KAsF4 in C2, #5
functional: DFT (PBEsol)
formation energy: -2.4 eV atom⁻¹

InAu3 in P6_3/mmc, #194
functional: DFT (PBEsol)
formation energy: -0.1 eV atom⁻¹

MgCa2N6C6O6 in R-3, #148
functional: DFT (PBEsol)
formation energy: -1.3 eV atom⁻¹

AlAgAu2 in P4/mmm, #123
functional: r2SCAN+D3(BJ)
volume: 16 Å³ per atom